We ran r2SCAN on ordered Hf0.5Ti0.5O2 in P-1 and found that its lattice contribution to the thermal conductivity along a at 300 K (Boltzmann transport, r2SCAN functional) is 5.72 W/m·K, its lattice thermal conductivity along the b axis at 300 K (BTE, r2SCAN) is 6.02 W/m·K, its phonon thermal conductivity along the c axis at 300 K from r2SCAN Boltzmann transport calculations is 4.36 W/m·K, its κ-weighted median phonon MFP (r2SCAN, BTE, 300 K) is 25.3 nm, its κL (avg., isotopically pure, 300 K, r2SCAN-BTE) is 5.41 W/m·K and its τ_4ph⁻¹/τ_tot⁻¹ for heat-carrying modes (r2SCAN-BTE, T = 300 K) is 4.0 %.

We ran r2SCAN on Y2MnS4 in Cmc21 (remark: without scattering by spins) and found that its lattice contribution to the thermal conductivity along a at 300 K (Boltzmann transport, r2SCAN functional) is 2.74 W/m·K, its lattice thermal conductivity along the b axis at 300 K (BTE, r2SCAN) is 1.85 W/m·K, its phonon thermal conductivity along the c axis at 300 K from r2SCAN Boltzmann transport calculations is 1.60 W/m·K, its κL (avg., isotopically pure, 300 K, r2SCAN-BTE) is 2.07 W/m·K and its r2SCAN-BTE phonon thermal conductivity at 300 K, maximised over all directions is 2.74 W/m·K.

When GaMg2CuSe4 in I-42m is calculated with r2SCAN, the lattice contribution to the thermal conductivity along a at 300 K (Boltzmann transport, r2SCAN functional) is 5.91 W/m·K, the lattice thermal conductivity along the b axis at 300 K (BTE, r2SCAN) is 5.91 W/m·K, the phonon thermal conductivity along the c axis at 300 K from r2SCAN Boltzmann transport calculations is 5.49 W/m·K, the κ-weighted median phonon MFP (r2SCAN, BTE, 300 K) is 95.0 nm, the κL (avg., isotopically pure, 300 K, r2SCAN-BTE) is 5.88 W/m·K and the r2SCAN four-phonon scattering fraction for heat-carrying modes at 300 K is 16.7 %.

We ran r2SCAN on ordered BeTe0.5S0.5 in I-42d and found that its lattice contribution to the thermal conductivity along a at 300 K (Boltzmann transport, r2SCAN functional) is 30.74 W/m·K, its lattice thermal conductivity along the b axis at 300 K (BTE, r2SCAN) is 30.74 W/m·K, its phonon thermal conductivity along the c axis at 300 K from r2SCAN Boltzmann transport calculations is 34.61 W/m·K, its κ-weighted median phonon MFP (r2SCAN, BTE, 300 K) is 359.7 nm, its κL (avg., isotopically pure, 300 K, r2SCAN-BTE) is 36.94 W/m·K and its τ_4ph⁻¹/τ_tot⁻¹ for heat-carrying modes (r2SCAN-BTE, T = 300 K) is 3.3 %.

As measured, LiH (Fm-3m) has a thermal conductivity of 6.91 W/(m K) (polycrystal, 323 K, pressed sample, 95% pure, in hydrogen, axial heat flux) and a thermal conductivity of 0.15 W/(cm K) (rocksalt, 298 K). When LiH in Fm-3m is calculated with r2SCAN, the lattice contribution to the thermal conductivity along a at 300 K (Boltzmann transport, r2SCAN functional) is 22.56 W/m·K, the lattice thermal conductivity along the b axis at 300 K (BTE, r2SCAN) is 22.56 W/m·K, the phonon thermal conductivity along the c axis at 300 K from r2SCAN Boltzmann transport calculations is 22.56 W/m·K, the κ-weighted median phonon MFP (r2SCAN, BTE, 300 K) is 23.1 nm, the κL (avg., isotopically pure, 300 K, r2SCAN-BTE) is 26.95 W/m·K and the τ_4ph⁻¹/τ_tot⁻¹ for heat-carrying modes (r2SCAN-BTE, T = 300 K) is 15.1 %.

When kyawthuite (bismuth antimonate) is calculated with r2SCAN, the lattice contribution to the thermal conductivity along a at 300 K (Boltzmann transport, r2SCAN functional) is 8.52 W/m·K, the lattice thermal conductivity along the b axis at 300 K (BTE, r2SCAN) is 6.91 W/m·K, the phonon thermal conductivity along the c axis at 300 K from r2SCAN Boltzmann transport calculations is 9.54 W/m·K, the κ-weighted median phonon MFP (r2SCAN, BTE, 300 K) is 33.8 nm, the κL (avg., isotopically pure, 300 K, r2SCAN-BTE) is 7.95 W/m·K and the τ_4ph⁻¹/τ_tot⁻¹ for heat-carrying modes (r2SCAN-BTE, T = 300 K) is 8.3 %.

We ran r2SCAN on SrTeO4 in Pbcn and found that its lattice contribution to the thermal conductivity along a at 300 K (Boltzmann transport, r2SCAN functional) is 3.27 W/m·K, its lattice thermal conductivity along the b axis at 300 K (BTE, r2SCAN) is 1.81 W/m·K, its phonon thermal conductivity along the c axis at 300 K from r2SCAN Boltzmann transport calculations is 3.91 W/m·K, its κ-weighted median phonon MFP (r2SCAN, BTE, 300 K) is 20.5 nm, its κL (avg., isotopically pure, 300 K, r2SCAN-BTE) is 3.02 W/m·K and its τ_4ph⁻¹/τ_tot⁻¹ for heat-carrying modes (r2SCAN-BTE, T = 300 K) is 6.2 %.

We ran r2SCAN+rVV10 on Ga2SbSe4 in P4/nnc and found that its lattice contribution to the thermal conductivity along a at 300 K (Boltzmann transport, r2SCAN functional) is 1.88 W/m·K, its lattice thermal conductivity along the b axis at 300 K (BTE, r2SCAN) is 1.88 W/m·K, its phonon thermal conductivity along the c axis at 300 K from r2SCAN Boltzmann transport calculations is 3.86 W/m·K, its κ-weighted median phonon MFP (r2SCAN, BTE, 300 K) is 61.0 nm, its κL (avg., isotopically pure, 300 K, r2SCAN-BTE) is 2.59 W/m·K and its τ_4ph⁻¹/τ_tot⁻¹ for heat-carrying modes (r2SCAN-BTE, T = 300 K) is 6.9 %.

When ordered MgTe0.25Se0.75 in R3m is calculated with r2SCAN+rVV10, the lattice contribution to the thermal conductivity along a at 300 K (Boltzmann transport, r2SCAN functional) is 13.09 W/m·K, the lattice thermal conductivity along the b axis at 300 K (BTE, r2SCAN) is 13.09 W/m·K, the phonon thermal conductivity along the c axis at 300 K from r2SCAN Boltzmann transport calculations is 8.29 W/m·K, the κ-weighted median phonon MFP (r2SCAN, BTE, 300 K) is 63.4 nm, the κL (avg., isotopically pure, 300 K, r2SCAN-BTE) is 12.31 W/m·K and the τ_4ph⁻¹/τ_tot⁻¹ for heat-carrying modes (r2SCAN-BTE, T = 300 K) is 17.7 %.

When HfS2I2 in C2/m is calculated with r2SCAN+D4, the lattice contribution to the thermal conductivity along a at 300 K (Boltzmann transport, r2SCAN functional) is 3.51 W/m·K, the lattice thermal conductivity along the b axis at 300 K (BTE, r2SCAN) is 4.21 W/m·K, the phonon thermal conductivity along the c axis at 300 K from r2SCAN Boltzmann transport calculations is 0.93 W/m·K, the τ_4ph⁻¹/τ_tot⁻¹ for heat-carrying modes (r2SCAN-BTE, T = 300 K) is 7.3 %, the κ-weighted median phonon MFP (r2SCAN, BTE, 300 K) is 45.7 nm and the κL (avg., isotopically pure, 300 K, r2SCAN-BTE) is 2.75 W/m·K.

When ordered ZnSn0.5Ge0.5As2 in I-4 is calculated with r2SCAN, the lattice contribution to the thermal conductivity along a at 300 K (Boltzmann transport, r2SCAN functional) is 15.49 W/m·K, the lattice thermal conductivity along the b axis at 300 K (BTE, r2SCAN) is 15.49 W/m·K, the phonon thermal conductivity along the c axis at 300 K from r2SCAN Boltzmann transport calculations is 16.18 W/m·K, the κ-weighted median phonon MFP (r2SCAN, BTE, 300 K) is 219.7 nm, the κL (avg., isotopically pure, 300 K, r2SCAN-BTE) is 16.11 W/m·K and the τ_4ph⁻¹/τ_tot⁻¹ for heat-carrying modes (r2SCAN-BTE, T = 300 K) is 8.6 %.

When Pt2KSe3 in R-3m is calculated with r2SCAN+rVV10, the lattice contribution to the thermal conductivity along a at 300 K (Boltzmann transport, r2SCAN functional) is 4.97 W/m·K, the lattice thermal conductivity along the b axis at 300 K (BTE, r2SCAN) is 4.97 W/m·K, the phonon thermal conductivity along the c axis at 300 K from r2SCAN Boltzmann transport calculations is 1.00 W/m·K, the κ-weighted median phonon MFP (r2SCAN, BTE, 300 K) is 64.9 nm, the κL (avg., isotopically pure, 300 K, r2SCAN-BTE) is 3.71 W/m·K and the τ_4ph⁻¹/τ_tot⁻¹ for heat-carrying modes (r2SCAN-BTE, T = 300 K) is 9.1 %.

Measurements on MgSiO3 (enstatite, Pbca) find a thermal conductivity of 4.34 W/(m K) (293 K) and a thermal conductivity of 4.5 W/(m K) (298 K, average of literature measurements, mostly 20-35 C). When akimotoite (magnesium metasilicate) is calculated with r2SCAN, the lattice contribution to the thermal conductivity along a at 300 K (Boltzmann transport, r2SCAN functional) is 28.09 W/m·K, the lattice thermal conductivity along the b axis at 300 K (BTE, r2SCAN) is 28.09 W/m·K, the phonon thermal conductivity along the c axis at 300 K from r2SCAN Boltzmann transport calculations is 20.13 W/m·K, the κ-weighted median phonon MFP (r2SCAN, BTE, 300 K) is 51.2 nm, the κL (avg., isotopically pure, 300 K, r2SCAN-BTE) is 25.96 W/m·K and the τ_4ph⁻¹/τ_tot⁻¹ for heat-carrying modes (r2SCAN-BTE, T = 300 K) is 2.7 %.

We ran r2SCAN+rVV10 on BiLuTe3 in R3m and found that its lattice contribution to the thermal conductivity along a at 300 K (Boltzmann transport, r2SCAN functional) is 2.86 W/m·K, its lattice thermal conductivity along the b axis at 300 K (BTE, r2SCAN) is 2.86 W/m·K, its phonon thermal conductivity along the c axis at 300 K from r2SCAN Boltzmann transport calculations is 0.90 W/m·K, its κ-weighted median phonon MFP (r2SCAN, BTE, 300 K) is 43.6 nm, its κL (avg., isotopically pure, 300 K, r2SCAN-BTE) is 2.22 W/m·K and its τ_4ph⁻¹/τ_tot⁻¹ for heat-carrying modes (r2SCAN-BTE, T = 300 K) is 6.7 %.

We ran r2SCAN on VSnO4 in Cmmm (remark: without scattering by spins) and found that its lattice contribution to the thermal conductivity along a at 300 K (Boltzmann transport, r2SCAN functional) is 18.96 W/m·K, its lattice thermal conductivity along the b axis at 300 K (BTE, r2SCAN) is 12.56 W/m·K, its phonon thermal conductivity along the c axis at 300 K from r2SCAN Boltzmann transport calculations is 23.57 W/m·K, its κL (avg., isotopically pure, 300 K, r2SCAN-BTE) is 18.63 W/m·K and its r2SCAN-BTE phonon thermal conductivity at 300 K, maximised over all directions is 23.57 W/m·K.

When scheelite zirconium orthogermanate is calculated with r2SCAN, the lattice contribution to the thermal conductivity along a at 300 K (Boltzmann transport, r2SCAN functional) is 15.15 W/m·K, the lattice thermal conductivity along the b axis at 300 K (BTE, r2SCAN) is 15.15 W/m·K, the phonon thermal conductivity along the c axis at 300 K from r2SCAN Boltzmann transport calculations is 9.53 W/m·K, the κ-weighted median phonon MFP (r2SCAN, BTE, 300 K) is 33.7 nm, the κL (avg., isotopically pure, 300 K, r2SCAN-BTE) is 13.57 W/m·K and the τ_4ph⁻¹/τ_tot⁻¹ for heat-carrying modes (r2SCAN-BTE, T = 300 K) is 1.9 %.

When In2CS in I-42d is calculated with r2SCAN, the lattice contribution to the thermal conductivity along a at 300 K (Boltzmann transport, r2SCAN functional) is 14.96 W/m·K, the lattice thermal conductivity along the b axis at 300 K (BTE, r2SCAN) is 14.96 W/m·K, the phonon thermal conductivity along the c axis at 300 K from r2SCAN Boltzmann transport calculations is 16.65 W/m·K, the κ-weighted median phonon MFP (r2SCAN, BTE, 300 K) is 195.6 nm, the κL (avg., isotopically pure, 300 K, r2SCAN-BTE) is 15.62 W/m·K and the τ_4ph⁻¹/τ_tot⁻¹ for heat-carrying modes (r2SCAN-BTE, T = 300 K) is 9.1 %.

We ran r2SCAN on Fe2Ba2OS2F2 in I4/mmm (remark: without scattering by spins) and found that its lattice contribution to the thermal conductivity along a at 300 K (Boltzmann transport, r2SCAN functional) is 3.88 W/m·K, its lattice thermal conductivity along the b axis at 300 K (BTE, r2SCAN) is 3.88 W/m·K, its phonon thermal conductivity along the c axis at 300 K from r2SCAN Boltzmann transport calculations is 2.01 W/m·K, its κL (avg., isotopically pure, 300 K, r2SCAN-BTE) is 3.27 W/m·K and its r2SCAN-BTE phonon thermal conductivity at 300 K, maximised over all directions is 3.88 W/m·K.

We ran r2SCAN on ordered ZnGe0.5Si0.5N2 in Pmn2_1 and found that its lattice contribution to the thermal conductivity along a at 300 K (Boltzmann transport, r2SCAN functional) is 61.60 W/m·K, its lattice thermal conductivity along the b axis at 300 K (BTE, r2SCAN) is 50.30 W/m·K, its phonon thermal conductivity along the c axis at 300 K from r2SCAN Boltzmann transport calculations is 63.62 W/m·K, its κ-weighted median phonon MFP (r2SCAN, BTE, 300 K) is 536.6 nm, its κL (avg., isotopically pure, 300 K, r2SCAN-BTE) is 63.27 W/m·K and its τ_4ph⁻¹/τ_tot⁻¹ for heat-carrying modes (r2SCAN-BTE, T = 300 K) is 3.3 %.

When Ga4Sr3O9 in P-1 is calculated with r2SCAN, the lattice contribution to the thermal conductivity along a at 300 K (Boltzmann transport, r2SCAN functional) is 1.85 W/m·K, the lattice thermal conductivity along the b axis at 300 K (BTE, r2SCAN) is 2.34 W/m·K, the phonon thermal conductivity along the c axis at 300 K from r2SCAN Boltzmann transport calculations is 2.22 W/m·K, the κ-weighted median phonon MFP (r2SCAN, BTE, 300 K) is 24.2 nm, the κL (avg., isotopically pure, 300 K, r2SCAN-BTE) is 2.12 W/m·K and the τ_4ph⁻¹/τ_tot⁻¹ for heat-carrying modes (r2SCAN-BTE, T = 300 K) is 18.9 %.

When ordered SrSe0.5S0.5 in R-3m is calculated with r2SCAN, the lattice contribution to the thermal conductivity along a at 300 K (Boltzmann transport, r2SCAN functional) is 7.09 W/m·K, the lattice thermal conductivity along the b axis at 300 K (BTE, r2SCAN) is 7.09 W/m·K, the phonon thermal conductivity along the c axis at 300 K from r2SCAN Boltzmann transport calculations is 7.29 W/m·K, the κ-weighted median phonon MFP (r2SCAN, BTE, 300 K) is 32.3 nm, the κL (avg., isotopically pure, 300 K, r2SCAN-BTE) is 7.29 W/m·K and the τ_4ph⁻¹/τ_tot⁻¹ for heat-carrying modes (r2SCAN-BTE, T = 300 K) is 9.9 %.

We ran r2SCAN on AuY2Se in Cmcm (remark: without scattering by electrons; metallic, and in good metals electrons carry most of the heat; the lattice part leaves out scattering by electrons, so may be too high) and found that its lattice contribution to the thermal conductivity along a at 300 K (Boltzmann transport, r2SCAN functional) is 5.59 W/m·K, its lattice thermal conductivity along the b axis at 300 K (BTE, r2SCAN) is 2.48 W/m·K, its phonon thermal conductivity along the c axis at 300 K from r2SCAN Boltzmann transport calculations is 6.64 W/m·K, its κL (avg., isotopically pure, 300 K, r2SCAN-BTE) is 4.98 W/m·K and its r2SCAN-BTE phonon thermal conductivity at 300 K, maximised over all directions is 6.64 W/m·K.

We ran r2SCAN on AlMgLa3SrO8 in Amm2 and found that its lattice contribution to the thermal conductivity along a at 300 K (Boltzmann transport, r2SCAN functional) is 2.66 W/m·K, its lattice thermal conductivity along the b axis at 300 K (BTE, r2SCAN) is 2.76 W/m·K, its phonon thermal conductivity along the c axis at 300 K from r2SCAN Boltzmann transport calculations is 2.05 W/m·K, its κ-weighted median phonon MFP (r2SCAN, BTE, 300 K) is 6.5 nm, its κL (avg., isotopically pure, 300 K, r2SCAN-BTE) is 2.50 W/m·K and its τ_4ph⁻¹/τ_tot⁻¹ for heat-carrying modes (r2SCAN-BTE, T = 300 K) is 21.8 %.

When wurtz-stannite GaCd2AgS4 is calculated with r2SCAN+rVV10, the lattice contribution to the thermal conductivity along a at 300 K (Boltzmann transport, r2SCAN functional) is 1.80 W/m·K, the lattice thermal conductivity along the b axis at 300 K (BTE, r2SCAN) is 1.62 W/m·K, the phonon thermal conductivity along the c axis at 300 K from r2SCAN Boltzmann transport calculations is 1.89 W/m·K, the κ-weighted median phonon MFP (r2SCAN, BTE, 300 K) is 64.9 nm, the κL (avg., isotopically pure, 300 K, r2SCAN-BTE) is 1.78 W/m·K and the τ_4ph⁻¹/τ_tot⁻¹ for heat-carrying modes (r2SCAN-BTE, T = 300 K) is 26.8 %.